Calculated properties

## an extra Ir atom in amorphous Ta36Si14N50, relaxed from the largest voids, mean over sites
PBEsol on r2SCAN geometries results
remark: the same calculation in r2SCAN missed its lab check; a learned potential made the glass; the glass settled further at some sites; an estimate, as the glass settled further at some sites; single hops understate the barrier to diffusion
solution energy at the saddle point of the lowest-barrier hop, relative to bulk Ir: 1.95 eV

## amorphous Cu$_{50}$Zr$_{50}$ with one added W atom, initially placed in the largest voids and relaxed, averaged over sites
r²SCAN results
remark: not checked against measurements; a learned potential made the glass; other atoms move most in some hops
solution energy at the saddle point of the lowest-barrier hop, relative to bulk W: 2.16 eV

## amorphous MoN with one added Pd atom, initially placed in the largest voids and relaxed, averaged over sites
RPBE on r2SCAN geometries results
remark: the same calculation in r2SCAN missed its lab check; a learned potential made the glass; some hops end in hardly any well; an estimate, as the glass settled further at some sites; the glass settled further at some sites; single hops understate the barrier to diffusion
solution energy at the saddle point of the lowest-barrier hop, relative to bulk Pd: 2.25 eV

## amorphous TiB$_{2}$ with one added Sb atom, initially placed in the largest voids and relaxed, averaged over sites
r²SCAN results
remark: this method missed its lab check; a learned potential made the glass; an estimate, as the glass settled further at some sites; the glass settled further at some sites; other atoms move most in some hops; single hops understate the barrier to diffusion
solution energy at the saddle point of the lowest-barrier hop, relative to bulk Sb: 5.27 eV